First-principles data

Compound  System  Method  Remark  Result
the gas-phase addition MoO2(acac)2 + CH3OH → MoO(CH3O)(acac)2(OH)  acac: acetylacetonate  ωB97M-V//ωB97X-D3(BJ)  not checked against measurements; part of the path wasn't followed, so the barrier may be higher  activation enthalpy at 298 K (from separated reactants, singlet path) 94.1 kJ/mol
bimolecular gas-phase abstraction step O + Zn(CH3)2 → Zn(CH2)(CH3) + OH  -  r²SCAN-D4//ωB97X-D3(BJ)  the same calculation in ωB97M-V missed its lab check on activation energies; the saddle lies below the separated products  activation enthalpy at 298 K (from separated reactants, triplet path) -101.8 kJ/mol
SiHCl(CH3)2 + H2 → SiH2ClCH3 + CH4 (gas-phase protonolysis)  -  r²SCAN-D4//ωB97X-D3(BJ)  the same calculation in ωB97M-V missed its lab check on activation energies  activation enthalpy at 298 K (from separated reactants, singlet path) 262.7 kJ/mol
gas-phase oxidative addition Cu(hfac) + CH3OH → CuH(CH3O)(hfac)  hfac: hexafluoroacetylacetonate  ωB97M-V//ωB97X-D3(BJ)  this method missed its lab check on activation energies; the saddle lies below the product  activation enthalpy at 298 K (from separated reactants, singlet path) 124.3 kJ/mol